Simulation summary

Within r2SCAN meta-GGA, MgPbP2O8 in #12 is found to have a hole mass (harmonic mean over directions) of 2.073 m_e.